an isolated pair of neutral Rh and Lu atoms, lowest electronic state found, relative to the separate atoms by scalar-relativistic CCSD(T) (remark: not checked against measurements) -> interatomic potential at 0.5 Å 3542.0 eV, interatomic potential at 1.8 Å -2.274 eV, interatomic potential at 2 Å -4.517 eV
Ni + Re system (two neutral atoms in free space), lowest state found, E(AB) − E(A) − E(B) by scalar-relativistic Hartree-Fock (remark: not checked against measurements) -> interatomic potential at 0.35 Å 7476.0 eV, interatomic potential at 0.4 Å 5035.0 eV, interatomic potential at 0.45 Å 3513.6 eV, interatomic potential at 0.5 Å 2519.3 eV, interatomic potential at 0.6 Å 1348.2 eV, interatomic potential at 0.7 Å 728.4 eV
an isolated pair of neutral Ir and Hg atoms, lowest electronic state found, relative to the separate atoms by scalar-relativistic CCSD(T) (remark: not checked against measurements) -> interatomic potential at 0.45 Å 8070.5 eV, interatomic potential at 1 Å 351.4 eV, interatomic potential at 1.1 Å 223.5 eV
an isolated pair of neutral Ne and Te atoms, lowest electronic state found, relative to the separate atoms by scalar-relativistic r²SCAN (remark: not checked against measurements) -> interatomic potential at 1.8 Å 3.593 eV, interatomic potential at 2 Å 2.272 eV, interatomic potential at 2.2 Å 1.207 eV, interatomic potential at 2.4 Å 0.610 eV, interatomic potential at 2.6 Å 0.296 eV, interatomic potential at 2.8 Å 0.136 eV
Sr + Zr system (two neutral atoms in free space), lowest state found, E(AB) − E(A) − E(B) by scalar-relativistic ωB97M-V (remark: not checked against measurements) -> interatomic potential at 0.7 Å 755.6 eV, interatomic potential at 0.8 Å 479.6 eV, interatomic potential at 0.9 Å 312.1 eV, interatomic potential at 1 Å 205.6 eV, interatomic potential at 1.1 Å 137.3 eV, interatomic potential at 1.2 Å 92.05 eV
Cu + Ir system (two neutral atoms in free space), lowest state found, E(AB) − E(A) − E(B) by scalar-relativistic MP2 (remark: not checked against measurements; lacks spin-orbit coupling, which matters here) -> interatomic potential at 1.6 Å 6.775 eV, interatomic potential at 1.8 Å 1.063 eV, interatomic potential at 2 Å -1.377 eV, interatomic potential at 2.2 Å -2.151 eV
an isolated pair of neutral B and Re atoms, lowest electronic state found, relative to the separate atoms by scalar-relativistic PBE0 (remark: not checked against measurements; lacks spin-orbit coupling, which matters here) -> interatomic potential at 0.7 Å 189.0 eV, interatomic potential at 0.8 Å 111.1 eV, interatomic potential at 0.9 Å 66.19 eV, interatomic potential at 1 Å 39.32 eV, interatomic potential at 1.1 Å 22.43 eV, interatomic potential at 1.2 Å 11.83 eV
an isolated pair of neutral Ca and Sc atoms, lowest electronic state found, relative to the separate atoms by scalar-relativistic r²SCAN (remark: not checked against measurements) -> interatomic potential at 1.8 Å 3.665 eV, interatomic potential at 2 Å 1.684 eV, interatomic potential at 2.2 Å 0.686 eV, interatomic potential at 2.4 Å 0.188 eV, interatomic potential at 2.6 Å -0.310 eV, interatomic potential at 2.8 Å -0.574 eV
Lu + Ir system (two neutral atoms in free space), lowest state found, E(AB) − E(A) − E(B) by scalar-relativistic ωB97M-V (remark: not checked against measurements) -> interatomic potential at 0.45 Å 7246.9 eV, interatomic potential at 0.5 Å 5092.5 eV, interatomic potential at 0.6 Å 2577.4 eV, interatomic potential at 0.7 Å 1388.6 eV, interatomic potential at 0.8 Å 782.8 eV, interatomic potential at 0.9 Å 452.2 eV
Pd + Tl system (two neutral atoms in free space), lowest state found, E(AB) − E(A) − E(B) by scalar-relativistic LDA (remark: not checked against measurements; lacks spin-orbit coupling, which matters here) -> interatomic potential at 1.1 Å 196.1 eV, interatomic potential at 1.2 Å 127.3 eV, interatomic potential at 1.3 Å 82.61 eV, interatomic potential at 1.4 Å 53.11 eV, interatomic potential at 1.5 Å 33.15 eV, interatomic potential at 1.6 Å 20.02 eV
an isolated pair of neutral Xe and Lu atoms, lowest electronic state found, relative to the separate atoms by scalar-relativistic LDA (remark: not checked against measurements) -> interatomic potential at 0.4 Å 8284.7 eV, interatomic potential at 0.45 Å 5696.3 eV, interatomic potential at 0.5 Å 4045.9 eV, interatomic potential at 0.6 Å 2194.6 eV, interatomic potential at 0.7 Å 1249.1 eV, interatomic potential at 0.8 Å 737.6 eV
Sn + Ir system (two neutral atoms in free space), lowest state found, E(AB) − E(A) − E(B) by scalar-relativistic MP2 (remark: not checked against measurements; lacks spin-orbit coupling, which matters here) -> interatomic potential at 1.1 Å 195.1 eV, interatomic potential at 1.2 Å 125.4 eV, interatomic potential at 1.3 Å 80.46 eV, interatomic potential at 1.4 Å 50.24 eV, interatomic potential at 1.5 Å 30.50 eV, interatomic potential at 1.6 Å 17.70 eV
Rb + W system (two neutral atoms in free space), lowest state found, E(AB) − E(A) − E(B) by scalar-relativistic MP2 (remark: not checked against measurements; lacks spin-orbit coupling, which matters here) -> interatomic potential at 1.8 Å 8.439 eV, interatomic potential at 2 Å 3.803 eV, interatomic potential at 2.2 Å 1.761 eV
an isolated pair of neutral Hf and Ta atoms, lowest electronic state found, relative to the separate atoms by scalar-relativistic LDA (remark: not checked against measurements) -> interatomic potential at 0.9 Å 427.5 eV, interatomic potential at 1 Å 250.9 eV
Mg + Pb system (two neutral atoms in free space), lowest state found, E(AB) − E(A) − E(B) by scalar-relativistic CCSD(T) (remark: not checked against measurements; lacks spin-orbit coupling, which matters here) -> interatomic potential at 1.6 Å 12.48 eV, interatomic potential at 1.8 Å 5.855 eV, interatomic potential at 2 Å 2.411 eV, interatomic potential at 2.2 Å 0.630 eV, interatomic potential at 2.4 Å -0.234 eV, interatomic potential at 2.6 Å -0.593 eV
an isolated pair of neutral F and Ar atoms, lowest electronic state found, relative to the separate atoms by scalar-relativistic Hartree-Fock (remark: not checked against measurements) -> interatomic potential at 0.8 Å 83.68 eV, interatomic potential at 0.9 Å 50.40 eV, interatomic potential at 1 Å 31.79 eV, interatomic potential at 1.1 Å 21.12 eV, interatomic potential at 1.2 Å 14.74 eV, interatomic potential at 1.3 Å 10.68 eV
an isolated pair of neutral S and Pt atoms, lowest electronic state found, relative to the separate atoms by scalar-relativistic PBE0 (remark: not checked against measurements) -> interatomic potential at 0.7 Å 568.8 eV, interatomic potential at 0.8 Å 345.5 eV, interatomic potential at 0.9 Å 209.6 eV
Kr + Mo system (two neutral atoms in free space), lowest state found, E(AB) − E(A) − E(B) by scalar-relativistic ωB97M-V (remark: not checked against measurements) -> interatomic potential at 3.5 Å 0.063 eV
Ba + Hf system (two neutral atoms in free space), lowest state found, E(AB) − E(A) − E(B) by scalar-relativistic Hartree-Fock (remark: not checked against measurements; lacks spin-orbit coupling, which matters here) -> interatomic potential at 1.1 Å 211.6 eV, interatomic potential at 1.2 Å 143.0 eV, interatomic potential at 1.3 Å 97.79 eV, interatomic potential at 1.4 Å 67.33 eV, interatomic potential at 1.5 Å 46.63 eV, interatomic potential at 1.6 Å 32.59 eV
Sb + Bi system (two neutral atoms in free space), lowest state found, E(AB) − E(A) − E(B) by scalar-relativistic CCSD(T) (remark: not checked against measurements) -> interatomic potential at 1 Å 378.9 eV, interatomic potential at 1.1 Å 242.2 eV
an isolated pair of neutral V atoms, lowest electronic state found, relative to the separate atoms by scalar-relativistic Hartree-Fock (remark: not checked against measurements) -> interatomic potential at 0.5 Å 1004.5 eV, interatomic potential at 0.6 Å 532.9 eV, interatomic potential at 0.7 Å 287.5 eV, interatomic potential at 0.8 Å 164.5 eV, interatomic potential at 0.9 Å 98.13 eV, interatomic potential at 1 Å 61.33 eV
Ne + Ta system (two neutral atoms in free space), lowest state found, E(AB) − E(A) − E(B) by scalar-relativistic PBE0 (remark: not checked against measurements) -> interatomic potential at 0.6 Å 577.3 eV, interatomic potential at 0.7 Å 325.7 eV
Ga + Cs system (two neutral atoms in free space), lowest state found, E(AB) − E(A) − E(B) by scalar-relativistic ωB97M-V (remark: not checked against measurements) -> interatomic potential at 1.3 Å 59.35 eV, interatomic potential at 1.4 Å 41.43 eV, interatomic potential at 1.5 Å 29.07 eV, interatomic potential at 1.6 Å 20.49 eV, interatomic potential at 1.8 Å 10.28 eV, interatomic potential at 2 Å 5.124 eV
N + Xe system (two neutral atoms in free space), lowest state found, E(AB) − E(A) − E(B) by scalar-relativistic r²SCAN (remark: not checked against measurements) -> interatomic potential at 3 Å 0.082 eV, interatomic potential at 3.25 Å 0.023 eV
Cd + Cs system (two neutral atoms in free space), lowest state found, E(AB) − E(A) − E(B) by scalar-relativistic LDA (remark: not checked against measurements) -> interatomic potential at 3.75 Å -0.208 eV
F + Mo system (two neutral atoms in free space), lowest state found, E(AB) − E(A) − E(B) by scalar-relativistic PBE0 (remark: not checked against measurements) -> interatomic potential at 0.5 Å 766.7 eV, interatomic potential at 0.6 Å 424.6 eV, interatomic potential at 0.7 Å 233.8 eV, interatomic potential at 0.8 Å 131.9 eV, interatomic potential at 0.9 Å 76.64 eV, interatomic potential at 1 Å 45.41 eV
Zn + Ag system (two neutral atoms in free space), lowest state found, E(AB) − E(A) − E(B) by scalar-relativistic ωB97M-V (remark: not checked against measurements) -> interatomic potential at 0.7 Å 638.7 eV, interatomic potential at 0.8 Å 389.0 eV, interatomic potential at 0.9 Å 245.3 eV, interatomic potential at 1 Å 157.2 eV, interatomic potential at 1.1 Å 101.4 eV, interatomic potential at 1.2 Å 64.42 eV
an isolated pair of neutral Zn and Mo atoms, lowest electronic state found, relative to the separate atoms by scalar-relativistic Hartree-Fock (remark: not checked against measurements) -> interatomic potential at 2.2 Å 1.779 eV, interatomic potential at 2.4 Å 0.864 eV, interatomic potential at 2.6 Å 0.410 eV
an isolated pair of neutral Na and Zr atoms, lowest electronic state found, relative to the separate atoms by scalar-relativistic ωB97M-V (remark: not checked against measurements) -> interatomic potential at 1.8 Å 4.184 eV, interatomic potential at 2 Å 2.061 eV, interatomic potential at 2.2 Å 0.910 eV, interatomic potential at 2.4 Å 0.229 eV, interatomic potential at 2.6 Å -0.164 eV, interatomic potential at 2.8 Å -0.377 eV
Zn + Cd system (two neutral atoms in free space), lowest state found, E(AB) − E(A) − E(B) by scalar-relativistic ωB97M-V (remark: not checked against measurements) -> interatomic potential at 0.8 Å 406.8 eV, interatomic potential at 0.9 Å 258.2 eV, interatomic potential at 1 Å 166.4 eV, interatomic potential at 1.1 Å 106.8 eV, interatomic potential at 1.2 Å 68.35 eV, interatomic potential at 1.3 Å 44.32 eV
Kr + I system (two neutral atoms in free space), lowest state found, E(AB) − E(A) − E(B) by scalar-relativistic MP2 (remark: not checked against measurements) -> interatomic potential at 0.4 Å 5289.0 eV, interatomic potential at 0.45 Å 3752.5 eV, interatomic potential at 0.5 Å 2757.0 eV, interatomic potential at 0.6 Å 1601.6 eV, interatomic potential at 0.7 Å 969.9 eV, interatomic potential at 0.8 Å 592.3 eV
Ba + Bi system (two neutral atoms in free space), lowest state found, E(AB) − E(A) − E(B) by scalar-relativistic Hartree-Fock (remark: not checked against measurements) -> interatomic potential at 0.9 Å 640.7 eV, interatomic potential at 1 Å 414.2 eV, interatomic potential at 1.1 Å 274.6 eV